DFT results

α-cristobalite SiO2(101) with 4.9 single Si-OH groups per nm², reaction O-WF5* + H2O → O-WF4(OH)* + HF (co-reactant's ligand exchange; following O-H* + WF6 → O-WF5* + HF; the grafted W is bonded to one O of the surface), 1.63 nm² supercell by transition-state theory on HSE06-D3(BJ)//r2SCAN+rVV10 (remark: r2SCAN+rVV10 missed its lab check on barriers) → log10 of the rate of crossing the barrier in s⁻¹ (from the gas at 1 Torr, per free site, 100 °C) -2.5, log10 of the rate of crossing the barrier in s⁻¹ (from the gas at 1 Torr, per free site, 200 °C) -2.0, log10 of the rate of crossing the barrier in s⁻¹ (from the gas at 1 Torr, per free site, 300 °C) -1.6, log10 of the rate of crossing the barrier in s⁻¹ (from the gas at 1 Torr, per free site, 400 °C) -1.4, log10 of the rate constant of crossing the barrier in s⁻¹ (from the adsorbed state, 100 °C) -0.5, log10 of the rate constant of crossing the barrier in s⁻¹ (from the adsorbed state, 200 °C) 1.8
Ag2Sc [I4/mmm], at the r2SCAN equilibrium geometry by r2SCAN+SOC → ballistic conductance per area (across the (001) plane) 0.411 ×10¹⁵ S/m², ballistic conductance per area (across the (100) plane) 0.438 ×10¹⁵ S/m², ballistic conductance per area (across the (110) plane) 0.482 ×10¹⁵ S/m², ballistic conductance per area (across the (101) plane) 0.451 ×10¹⁵ S/m², ballistic conductance per area (across the (111) plane) 0.474 ×10¹⁵ S/m²
gas-phase EI fragmentation pathway GeBrI3 + e⁻ → GeBrI2 + I⁺ + 2e⁻ by B2GP-PLYP-D3(BJ)//ωB97X-D3(BJ) (remark: not checked against measurements) → thermochemical threshold energy at 0 K 12.64 eV
bare Mo(110) versus amorphous SiO2 with 4.1 OH per nm², initial uptake of MoOCl4 after the inhibitor butylphosphonic acid (100 Pa; a full layer wherever it stays), precursor at 10 Pa by transition-state theory on optB88-vdW//r2SCAN+rVV10 (no better than guessing on published processes) (remark: r2SCAN+rVV10 missed its lab check on sticking probabilities; first steps on ideal surfaces, not a film's selectivity; one patch of a glass that a learned potential made; the limits are for a further step that takes 1 s or no time; the slab has a lower form; this approach missed its lab check on selectivity; uptake on SiO2 is rough) → lower limit of log10 of the uptake rate on Mo(110) over that on SiO2 (250 °C) -32.5, upper limit of log10 of the uptake rate on Mo(110) over that on SiO2 (250 °C) 4.4
amorphous In-Ga-Zn oxide (In:Ga:Zn = 4:2:3), O atom (bonded to 3 In and 1 Zn; 3.81 Å from the defect) at an O vacancy (charge 0; the missing O was bonded to 1 In, 1 Ga and 1 Zn; nearest metals Ga at 1.6 Å, Zn at 1.7 Å, In at 2.3 Å, In at 3.0 Å and Zn at 3.1 Å) by LAK on r2SCAN geometries (remark: such values missed their lab check; a learned potential made the glass) → quadrupole coupling C_Q of ¹⁷O 3.94 MHz
a-In–Ga–Zn–O with cation ratio In:Ga:Zn = 5:1:6, O atom (neighbours Ga at 1.87 Å (which has 4 O), Zn at 2.06 Å (4 O), In at 2.16 Å (6 O), In at 2.26 Å (5 O)), no defects, quench #2 by r2SCAN ΔSCF (remark: not checked against measurements; a learned potential made the glass) → core-level O 1s binding-energy shift (relative to its element's mean in the defect-free film) 0.03 eV
surface reaction cyclo[BBB](ads) → BBB(ads) on Ru(0001) by non-spin-polarized r2SCAN+rVV10//rev-vdW-DF2 (remark: the same calculation in rev-vdW-DF2 missed its lab check; these minima needn't be the lowest) → forward barrier from the local minimum just before the transition state 0.134 eV, reverse barrier from the local minimum just after the transition state 0.668 eV
clean Cu(111), reaction Ru(EtCp)(dmpd) → C14H19Ru* + H* (by C-H scission; Ru(EtCp)(dmpd) = (2,4-dimethylpentadienyl)(ethylcyclopentadienyl)ruthenium), at a gas pressure of 10 Pa, in a 0.88 nm² simulation cell by transition-state theory on optB88-vdW//r2SCAN+rVV10 (remark: r2SCAN+rVV10 missed its lab check on sticking probabilities; crowded by its periodic images) → Arrhenius activation energy of the reaction from the adsorbed state (250 °C) 1.18 eV, log10 of the rate constant of the reaction from the adsorbed state in s⁻¹ (250 °C) 1.1, log10 of the reverse rate constant in s⁻¹ (250 °C) 5.9, log10 of the reaction probability per collision (250 °C) -5.6
4H-SiC [P63mc], P on Si's site next to interstitial O, 4H polytype, charge -1, on the Si site with 4 C at 1.88 to 1.89 Å, atom: C with 3 Si at 1.86 to 1.98 Å, 1 P at 1.88 Å and 1 O at 2.28 Å, 1.9 Å from the defect by DFT-r2SCAN → Bader charge of C (ground state) -2.36 e, change in the Bader charge of C (from the perfect crystal) 0.37 e
gaseous S(O)H, name: hydridooxosulfur by ωB97X-D3(BJ) → harmonic wavenumber (mode 1 of 3 in ascending order) 1052 cm-1, harmonic wavenumber (mode 2 of 3 in ascending order) 1128 cm-1, harmonic wavenumber (mode 3 of 3 in ascending order) 2516 cm-1
antipolar orthorhombic Pbca Hf0.5Zr0.5O2 with an yttrium cation fraction of 6.25% and a compensating oxygen-vacancy concentration of 1.56% of O sites, epitaxially strained to the (001) plane of the polar phase at -2% biaxial strain, in its own lowest-energy orientation, single Hf15Zr15Y2O63 SQS by DFT (LDA) (remark: not checked against measurements) → shortest edge of the pseudocubic cell 4.912 Å, middle edge of the pseudocubic cell 5.103 Å, longest edge of the pseudocubic cell 5.215 Å
NH2/NH-terminated amorphous Si3N4 (4.3 NH2/nm², 4.3 NH/nm²), reaction N-H* + SiMe2Cl2 → N-SiMe2Cl* + HCl (SiMe2Cl2 = dichlorodimethylsilane), at a gas pressure of 10 Pa, in a 1.16 nm² simulation cell by transition-state theory on r2SCAN+rVV10 (remark: this method missed its lab check on sticking probabilities; its edge-sharing tetrahedra may be unusually reactive; one patch of a glass that a learned potential made; other bonds change too; the adsorbed by-product has given its proton to another atom; the slab has a lower form) → log10 of the reverse rate constant in s⁻¹ (250 °C) -0.4